Q: What does mBEEF give for MgPt5 [Cmmm, #65]?
A: The calculated band gap is 0.00 eV.

Task: estimate the HSE06 hybrid DFT result for Ni3YZn2 [P6/mmm, #191].
Answer: calculated band gap 0.00 eV

Q: What does HSE06 hybrid DFT give for AgCuS4Tl2 [I-42m, #121] (+1.2% (001) biaxial strain)?
A: The calculated band gap is 0.16 eV.

Task: estimate the HSEsol result for BaCaMgTe3 [Cmcm, #63] (+3% (100) biaxial strain).
Answer: calculated band gap 2.32 eV

Task: estimate the HSE06 hybrid DFT result for CaGe4O9 [C2, #5] (+0.5% (010) biaxial strain).
Answer: calculated band gap 5.15 eV

Q: What does AM05+U give for BiO5V [C2/c, #15]?
A: The calculated band gap is 1.04 eV.

Task: estimate the HSE06 hybrid DFT result for CdO4Rb2Zn2 [C2/m, #12].
Answer: calculated band gap 2.51 eV

Task: estimate the HSE06+D3 result for Se2Te [R-3m, #166].
Answer: calculated band gap 0.51 eV

Q: What does HSEsol give for NiAuAg2 [R3m]?
A: The calculated band gap is 0.00 eV.

Q: What does HSE06 hybrid DFT give for C11b AlCr2 (+2% strain applied along the [100] axis)?
A: The calculated band gap is 0.00 eV.

Task: estimate the evGW@r²SCAN result for NaPtO6I [P312].
Answer: calculated band gap 4.79 eV

Task: estimate the HSE06 hybrid DFT result for ClI5Rb2Zr [I4mm, #107].
Answer: calculated band gap 2.64 eV

Task: estimate the HSE06 hybrid DFT result for CdS3Te2Zn4 [R3m, #160].
Answer: calculated band gap 1.28 eV

Q: What does HSEsol give for AgSn2 [Fm-3m, #225] (+0.8% (111) biaxial strain)?
A: The calculated band gap is 0.00 eV.

Task: estimate the HSE06 hybrid DFT result for MoSe8W3 [P-6m2, #187] (+2.4% (0001) biaxial strain, out-of-plane dimension fixed).
Answer: calculated band gap 0.98 eV

Task: estimate the GGA-PBEsol result for Au3VY2 [R-3m, #166].
Answer: calculated band gap 0.00 eV

Q: What does DD-PBE0 give for As4S8Si [F-43m, #216] (at p = 1 GPa)?
A: The calculated band gap is 1.46 eV.

Task: estimate the r²SCANh result for α-NaFeO2-type SrHfN2 [R-3m].
Answer: calculated band gap 1.20 eV

Task: estimate the HSE06 hybrid DFT result for C5GeSi4 [I-4, #82].
Answer: calculated band gap 2.34 eV

Q: What does LDA (VWN) give for CaLi2OTe [P4/mmm, #123] (at the lattice parameters of Li2CaOSe)?
A: The calculated band gap is 1.49 eV.

Q: What does TASK give for Al3As4In2P [I-4m2, #119] (shear strain of +1.2% between the [001] and [100] directions)?
A: The calculated band gap is 2.09 eV.

Task: estimate the HSE12s result for AgGeSeS2 [C2/m] (-1.5% biaxial strain in the (001) plane).
Answer: calculated band gap 0.00 eV

Q: What does HSE06 hybrid DFT give for Cu2ZnSiO4 [C2/m]?
A: The calculated band gap is 2.64 eV.

Task: estimate the HSE06 hybrid DFT result for Pb3ZnSe3Te [R3m].
Answer: calculated band gap 0.87 eV